When RaAgSF (P4/nmm) is calculated with DFT-PBEsol, the effective mass of electrons is 0.26 m0.

We ran HSE06+D3 on C4H10F4SiS2 (P21/c) and found that its effective mass of electrons is 1.37 m0.

We ran DFT-r2SCAN on Hf₂FePtSb₂ (I4̄2d) ((001) biaxial strain, ε = +2.4%) (remark: doubtful: two programs disagree under PBEsol) and found that its effective mass of electrons is 3.01 m0.

When Ag₂GeS₃ (Cc) ((001) biaxial strain, ε = -3%) is calculated with DFT (LDA), the effective mass of electrons is 0.09 m0.

We ran DFT-r2SCAN on SrB₂S₄ (Cccm) and found that its effective mass of electrons is 0.61 m0.

When CoRh₃Sb₄S₄ (R3) (using the CoRh₃As₄S₄ cell parameters) is calculated with DFT-PBEsol, the effective mass of electrons is 1.29 m0.

When C3H7NO2S (P212121) is calculated with HSE06+D3(BJ), the effective mass of electrons is 1.99 m0.

When ordered Ga₀.₂₅Al₀.₇₅P (Amm2) is calculated with DFT-HSE06 (remark: doubtful), the effective mass of electrons is 0.35 m0.